{"formula": "Cl4MgNa2", "sg": "No. 55", "case": "(100) slab, 17.2 Å thick film", "xc": "PET-MAD-S 1.6 (machine-learned potential)", "surface energy [J/m²]": 0.39}